Simulation summary

prereaction complex for MoOF4(g) + SiH(OSiH3)3(g) → MoH(O)F3(g) + SiF(OSiH3)3(g), singlet; second reactant: a molecular model of a hydride; surface modeled: silica / ωB97M-V//ωB97X-D3(BJ) (remark: not checked against measurements) / enthalpy change from the free reactants at 298 K: -59.4 kJ mol⁻¹